Simulation summary

Calculations on tetragonal Rh2NiMg (space group P4/mmm) with r2SCAN meta-GGA yield a nearest neighbours (Mg–Rh) of 2.59 Å and a nearest neighbours (Ni–Rh) of 2.59 Å. Calculations on triclinic Fe2MgBa2B2P4O18 (space group P1) with r2SCAN+U yield a nearest neighbours (B–O) of 1.29 Å, a nearest neighbours (P–O) of 1.51 Å, a nearest neighbours (Fe–O) of 1.91 Å, a nearest neighbours (Mg–O) of 1.93 Å and a nearest neighbours (Ba–O) of 2.64 Å. With r2SCAN meta-GGA, we obtain for monoclinic CoMg14Y (space group Pm) a nearest neighbours (Mg–Co) of 2.81 Å, a nearest neighbours (Mg–Mg) of 2.93 Å and a nearest neighbours (Y–Co) of 3.07 Å. Calculations on tetragonal MgCa4Ba3 (space group P4/mmm) with r2SCAN meta-GGA yield a nearest neighbours (Ca–Mg) of 3.47 Å, a nearest neighbours (Ca–Ca) of 3.76 Å and a nearest neighbours (Ba–Ba) of 4.12 Å.